formula	space group	case	method	remark	result
trigonal cesium nitrite (CsNO2)	P3_121	point defect Ca_Cs	DD-RSH-CAM	-	ε(+/0) − Ev 5.78 eV; donor ionization energy (+/0) 1.92 eV
wolframite-type indium vanadate	-	point defect v_O, 4g (0.29, 0.4, 0.04)	hybrid DFT (HSE06)	further charges may be stable	ε(2+/+) − Ev 1.99 eV; Ec − ε(2+/+) 1.04 eV
tetragonal InCd2AgS4	I-42m	point defect Mn_In	hybrid DFT (HSE06)	-	acceptor ionization energy (0/-) 0.44 eV; Ec − ε(0/-) 1.32 eV
MgO	Fm-3m	vacancy of O next to interstitial H	hybrid DFT (HSE06)	the atom fills the vacancy; at or just beyond a band edge in HSE06	ε(+/-) − Ev 6.53 eV; Ec − ε(+/-) 0.01 eV
orthorhombic hafnium oxide (HfO2)	Pca2_1	point defect V_Hf	PBE0	v_Hf(0) can rearrange into a lower defect; the host may rearrange around v_Hf(0); the host may rearrange around v_Hf(-1); v_Hf can rearrange into a lower defect	acceptor ionization energy (0/-) 1.98 eV
monoclinic platinum triiodide (PtI3)	C2/c	point defect H_i	r2SCAN+rVV10 with HSE06 band edges	-	ε(+/0) − Ev 0.98 eV; donor ionization energy (+/0) 0.02 eV
SrMg2Bi2	P-3m1	Sr vacancy	r2SCAN+rVV10 with HSE06 band edges	-	acceptor ionization energy (0/-) 0.02 eV; Ec − ε(0/-) 1.10 eV; ε(-/2-) − Ev 0.08 eV; Ec − ε(-/2-) 1.04 eV
orthorhombic Si2Se	Cmcm	point defect N_Se	r2SCAN+rVV10 with HSE06 band edges	-	acceptor ionization energy (0/-) 0.05 eV; Ec − ε(0/-) 0.45 eV
Zn2TeSe	I-42d	Se vacancy	hybrid DFT (HSE06)	further charges may be stable	ε(2+/0) − Ev 1.03 eV; Ec − ε(2+/0) 1.25 eV; ε(0/2-) − Ev 1.86 eV; Ec − ε(0/2-) 0.43 eV
orthorhombic ZrGeTe4	Cmc2_1	point defect Sb_Te, at (0, 0.48, 0.47), Wyckoff 4a	r2SCAN+rVV10 with HSE06 band edges	-	acceptor ionization energy (0/-) 0.07 eV; Ec − ε(0/-) 0.68 eV
alpha-alumina	R-3c	Mg_Al–Cl_O	hybrid DFT (HSE06)	Cl_O–Mg_Al(-2) has rearranged away from the named sites; the host may rearrange around Cl_O–Mg_Al(-2); at or just beyond a band edge in HSE06	ε(0/2-) − Ev 8.22 eV; Ec − ε(0/2-) -0.12 eV
triclinic BaAl2P4O14	P-1	point defect C_O, 2i Wyckoff site with reduced coordinates (0.23, 0.64, 0.98)	r2SCAN with HSE06 band edges	-	ε(-/2-) − Ev 6.03 eV; Ec − ε(-/2-) 1.45 eV